First-principles data

tetragonal (P42/nmc) HfO2 with Y on 6.25% of the cation sites and compensating vacancies on 1.56% of the O sites, clamped to the polar phase's (111) plane at +3% biaxial strain, in its own lowest orientation, one quasi-random Hf30Y2O63 cell
functional: DFT-r2SCAN
remark: not checked against measurements; the tetragonal cell is distorted, and is tetragonal only on average
shortest pseudocubic lattice parameter: 5.126 angstrom
intermediate pseudo-cubic cell parameter: 5.131 angstrom
longest pseudocubic axis: 5.254 angstrom

scandium trialuminide (Pm-3m, cubic), S_Al center
functional: RPBE
remark: not checked against measurements
relative formation energy of S (most stable site = 0) under extreme Al-rich conditions, at which a native defect forms at no energy cost: 0.41 eV
relative formation energy of S (most stable site = 0) under extreme Sc-rich conditions, at which a native defect forms at no energy cost: 0.00 eV
defect formation energy relative to the lowest-energy S site, with chemical potentials halfway between their extremes: 0.00 eV

gaseous GaCl(AsH3), name: (arsine)chlorogallium
functional: binary-encounter-Bethe (BEB) theory on Hartree-Fock orbitals with an ωB97M-V threshold
remark: not checked against measurements
70 eV total electron ionisation (EI) cross-section: 11.7 Å²
100 eV total electron ionisation (EI) cross-section: 11.0 Å²
200 eV total electron ionisation (EI) cross-section: 8.39 Å²
500 eV total electron ionisation (EI) cross-section: 4.90 Å²
1000 eV total electron ionisation (EI) cross-section: 3.00 Å²

lone Pd adatom at an A-type step edge on the Pd(111) surface
functional: RPBE
remark: the same calculation in r2SCAN+rVV10 missed its lab check on metal adatoms; the slab's magnetism may be an artefact
adatom adsorption energy at the lower step edge, referenced to the isolated atom (negative if bound): -2.845 eV

gaseous Cd(OH), name: hydroxocadmium
functional: ωB97X-D3(BJ)
zero point energy (ZPE): 0.315 eV

substitutional Br at the Ni site 4.0 Å below the Ni/Si-terminated NiSi(111) surface, crystal axes b, a, c in order of increasing length
functional: BEEF-vdW on rescaled rev-vdW-DF2 geometries
remark: the same calculation in rev-vdW-DF2 missed its lab check on pure metals; metastable, as a structure with a displaced host atom lies over 1 eV lower
energy to replace nickel with bromine, using ferromagnetic solid nickel and gas-phase HBr minus ½ H2 as reservoirs: 5.43 eV

a shorted capacitor of wurtzite AlN (0001) between Ta(110) electrodes, 8 cation planes thick, bcc Ta strained to fit the film, abrupt single-domain model
functional: PBEsol on r2SCAN+rVV10 geometries
remark: the same calculation in r2SCAN+rVV10 missed its lab check; includes any change in the interface's bonding
Δφ_Bn on switching P from pointing toward the electrode to pointing away from it: -0.54 eV

the aqueous half-reaction [Fe(C2H3O2)(H2O)5]²⁺ + e⁻ ⇌ [Fe(C2H3O2)(H2O)5]⁺, ligand, in any protonation state: acetate
functional: ωB97M-V/SMD//B3LYP-D4 with 12 explicit outer waters
remark: the method's mean absolute error on like measurements is 0.19 V
E°_red (vs. SHE): 1.01 V